Simulation summary

- tetragonal Au2BaP2 (space group I4/mmm), lattice fixed to that of BaCu2P2: SOGGA D(E) averaged from about 0.2 eV below to about 0.2 eV above E_F 0.409 states/eV per atom
- monoclinic IrPd3Te6 (space group Cm): DFT (PBEsol) mean distance between the iridium site and the 6 closest atoms 2.636 Å
- Sn5Se2I6 (space group C2/m), on the lattice of Pb5Se2I6: rev-vdW-DF2 theoretical VBM–CBM gap 1.29 eV
- BaCrPO6 (space group P312), on the lattice of BaMoPO6: DFT (PBEsol) bulk modulus B 86 GPa
- tetragonal InCoTiHf (space group P4mm): DFT (r2SCAN) net spin moment 0.35 Bohr magnetons per atom
- VPt2S6 (space group P-3m1), at 4 GPa: HSE12s maximum local spin moment 1.322 μ_B
- rhombohedral ZnRu4Hf3 (space group R-3m): DFT (PBEsol) D(E) averaged from about 0.2 eV below to about 0.2 eV above E_F 0.496 states/eV per atom
- tetragonal CaSrF4 (space group P4/mmm): hybrid DFT (HSE06) mean atomic volume 15.0 Å3/atom
- trigonal MoTa3N2 (space group P-3m1), ordered, space group P-3m1, 25% unlike pairs: revTPSS (remark: doubtful: it includes the strain energy of another functional's geometry) heat of formation -0.65 eV per atom
- tetragonal SnCuNi2 (space group P4/mmm): PET-OMat-S (machine-learned potential) elastic stiffness coefficient c44 75.09 GPa, Poisson's ratio from the Hill-averaged bulk and shear moduli 0.328, isotropic aggregate V_P 4.885 km/s, transverse sound velocity v_t of the polycrystalline aggregate 2.469 km/s, elastic Debye temperature θ_D 347.6 K
- tetragonal GaY4Mg3 (space group P4/mmm): PET-OMAD-S (machine-learned potential) heat of formation -0.24 eV per atom
- cubic Zn3MgS4 (space group P-43m): DFT (r2SCAN) elastic stiffness coefficient c44 42.92 GPa, Poisson's ratio from the Hill-averaged bulk and shear moduli 0.317, isotropic aggregate V_P 5.655 km/s, transverse sound velocity v_t of the polycrystalline aggregate 2.927 km/s, elastic Debye temperature θ_D 357.5 K
- triclinic MnGe2F6 (space group P-1): hybrid DFT (HSE06) net spin moment 0.56 Bohr magnetons per atom
- orthorhombic AlV3 (space group Cmcm): HSEsol D(E) averaged from about 0.2 eV below to about 0.2 eV above E_F 0.259 states/eV per atom, relative energy E_rel (reference: P63/mmc structure) -112.1 meV/atom
- tetragonal Ir2FeHf3 (space group P4/mmm), -2.4% isotropic strain within the (001) plane: PET-OMat-S (machine-learned potential) mean atomic volume 17.0 Å3/atom
- monoclinic Zn2Cd2MgO5 (space group Cm): DFT (PBEsol) mean atomic volume 13.4 Å3/atom
- cubic ZnCd3S4 (space group P-43m): MS-PBEl mean atomic volume 24.5 Å3/atom
- cubic GaLiC4N4 (space group P-43m): hybrid DFT (HSE06) theoretical minimum vertical band gap 8.079 eV, hole effective mass (harmonic mean over directions) 3.355 m0, Voigt–Reuss–Hill shear modulus 3.91 GPa, VRH-averaged elastic modulus E 11.17 GPa, elastic stiffness coefficient c11 28.72 GPa, elastic stiffness coefficient c12 24.43 GPa
- orthorhombic ZnAu2Mg3 (space group Cmmm): DFT-LDA D(E) averaged from about 0.2 eV below to about 0.2 eV above E_F 0.270 states/eV per atom
- orthorhombic InAg2F5 (space group Cmcm): hybrid DFT (HSE06) theoretical VBM–CBM gap 2.92 eV
- cubic CrRb3Te4 (space group I-43m), -1.5% isotropic strain within the (001) plane: DFT (PBEsol) mean atomic volume 38.5 Å3/atom
- V2MoPb (space group Ama2): WC (remark: doubtful: it includes the strain energy of another functional's geometry) heat of formation 0.26 eV per atom
- TaCoNi2Al4 (space group P4/mmm): DFT-LDA heat of formation -0.45 eV per atom
- hexagonal Co6FeV (space group P-6m2): WC (remark: doubtful) net spin moment 1.00 Bohr magnetons per atom